clean (110)-oriented RuAl surface, surface Al atom (bonded to 6 Ru and 4 Al, and to Mg of the adsorbate; 0.1 Å below the adsorbate-free surface's top heavy atom) beside reacted MgCp2 (split into C5H5Mg (on Al and Ru) and C5H5 (on Ru)), at a coverage of 1.00/nm² by PBEsol ΔSCF on r2SCAN+rVV10 geometries (remark: its lab check passed, but had no case like this; its calibration, in a metal, may not carry over; other products may be lower) → Al 2p3/2 core-level binding energy (CLBE, Fermi-level reference, aligned to one measured peak) 71.77 eV
bare α-Al2O3(0001), surface Al atom (bonded to 3 O, and to Cl of the adsorbate; 0.4 Å above the adsorbate-free surface's top heavy atom; one of 3 alike) beside the adsorbed product of the step MoCl5 → MoCl4* + Cl*, coverage 0.73 per nm² by HSE06 ΔSCF on r2SCAN+rVV10 geometries (remark: its lab check passed, but had no case like this; its calibration, in a metal, may not carry over; the product may have lower forms) → Al 2p3/2 XPS peak position on a binding-energy scale zeroed at the adsorbate-free surface's vacuum level and calibrated with one measured line 78.96 eV
clean (110)-oriented NiAl surface, surface Al atom (bonded to 6 Ni and 2 Al, and to N of the adsorbate; 0.2 Å above the adsorbate-free surface's top heavy atom) beside intact adsorbed tBuNH2, at a coverage of 1.08/nm² by RPBE ΔSCF on r2SCAN+rVV10 geometries (remark: its lab check passed, but had no case like this; its calibration, in a metal, may not carry over) → Al 2p3/2 core-level binding energy (CLBE, Fermi-level reference, aligned to one measured peak) 72.84 eV